Within TPSS, a neutral Sb-on-Al antisite in Ga2Al2P3Sb (C2) (32-atom cell, from the pure elements) (remark: doubtful: it includes the strain energy of another functional's geometry) is found to have an E_form of 2.59 eV. trigonal La3Sb2S (P-3m1, #164) was studied in PET-OMat-S (machine-learned potential), where its compression modulus equals 58 GPa. A V_Cl⁰ center in monoclinic Al2Te2ClI (Cm, #8) (supercell size: 36 atoms, reference: pure elements) was studied in r2SCAN+D3(BJ), where its E_form equals 3.65 eV. monoclinic PtSeS (P2/m, #10) was studied in TM (remark: doubtful: it includes the strain energy of another functional's geometry), where its E_form equals -0.37 eV per atom. Within PBEsol, the (11-20) surface of Au2AgZn (R-3m) (8.6 Å film) is found to have a vacuum work function of 4.53 eV. F substituting for O (site 1 of 2) in CdBi2PbO6 (R3) (1 in 24) was studied in PBEsol, where its substitution energy equals -1.08 eV. A (001)-oriented slab of Ca4PtAu (slab thickness of about 11 Å, indexed in the ordered cell, Ca atoms nearest the surface replaced with Eu) was studied in r2SCAN, where its vacuum work function equals 2.74 eV. orthorhombic Sc3Al2As3Se3 (Pmm2, #25) was studied in rMS-RPBEl, where its E_form equals -0.94 eV per atom. Within r2SCAN, a La_Sr center in monoclinic SrZnF5 (C2/c, #15) (1 of 4 replaced) (remark: doubtful) is found to have a substitution energy of -5.30 eV. The (110) surface of Ca2BiAs (P4/mmm) (5.0 Å film) was studied in HSEsol (remark: doubtful), where its electronic density of states near the Fermi level (within about 0.2 eV) equals 0.253 states/eV per atom. Na substituting for Hg in cinnabar-type HgSe (P3221) (1 in 12) was studied in PBEsol, where its substitution energy equals -0.69 eV. Within HSE06, trigonal SrMgAg2In2(11-20) surface (P-3m1, #164) (d_slab = 9.4 Å) (remark: doubtful) is found to have an electronic density of states near the Fermi level (within about 0.2 eV) of 0.508 states/eV per atom. Within PBEsol, a Te_i⁰ center in triclinic CdHg2ZnTe4 (P1, #1) (supercell size: 32 atoms, reference: pure elements) is found to have an E_form of 1.42 eV. Within PET-MAD-S 1.6 (machine-learned potential), orthorhombic Sr3AgIn (Cmcm, #63) is found to have an isotropic shear modulus μ (Hill approximation) of 14.33 GPa, an E_VRH of 35.56 GPa, a VRH Poisson's ratio of 0.241, a polycrystalline P-wave velocity of 3.089 km s⁻¹, a polycrystalline transverse sound velocity of 1.804 km s⁻¹ and a θ_D from elastic constants of 179.4 K. Within vdW-DF-cx, monoclinic Ti5TaN6 (C2/m, #12) (remark: doubtful: it includes the strain energy of another functional's geometry) is found to have an E_form of -2.09 eV per atom. hexagonal Zr2V3Ir(10-10) surface (P6_3/mmc, #194) (d_slab = 8.9 Å) was studied in HSE12s, where its vacuum work function equals 3.46 eV. A W_Pt center (site 3 of 3) in tetragonal Pt3Al (P4/mbm, #127) (1 of 24 replaced) was studied in r2SCAN+rVV10, where its substitution energy equals 1.37 eV. N substituting for O in Ni3Sb4O6F6 (I-43m) (1 in 12) was studied in r2SCAN (remark: not the ground state), where its largest single-site spin moment (m_max) equals 1.750 μB. orthorhombic RhCoCuAl3(010) surface (Amm2, #38) (d_slab = 4.1 Å) was studied in PET-OMat-S (machine-learned potential), where its γ_surf equals 1.53 J/m². Within PET-OMat-S (machine-learned potential), a Rh_In center in cubic indium mononitride (1 of 16 replaced) is found to have a substitution energy of 2.95 eV. orthorhombic Pt4In(001) surface (Imma, #74) (d_slab = 6.9 Å) was studied in HSE06 (remark: doubtful: it includes the strain energy of another functional's geometry), where its γ_surf equals 1.62 J/m². Within vdW-DF-cx, orthorhombic Sc3Cu(010) surface (Pnma, #62) (d_slab = 8.7 Å) is found to have a vacuum work function of 2.42 eV. Vanadium replacing palladium (site 2 of 2) in α-NbPd3 (1 of 27 replaced) was studied in PBEsol, where its substitution energy equals 1.38 eV. tetragonal TmCo2B2C(100) surface (I4/mmm, #139) (d_slab = 3.5 Å) was studied in PBEsol, where its magnetic moment per atom equals 0.34 μB/atom.